Calculated properties

| Compound | Space group | Theory | Remark | Energy of mixing from SrZnO2 and CaZnO2 in the Pnma structure [meV/atom] |
|---|---|---|---|---|
| SrCa3Zn4O8 | Pm | HSE06 | doubtful: it includes the strain energy of another functional's geometry | 10.22 |
| monoclinic ordered Sr<sub>0.75</sub>Ca<sub>0.25</sub>ZnO<sub>2</sub> | Pm, monoclinic | HSE06 | doubtful: it includes the strain energy of another functional's geometry | 9.181 |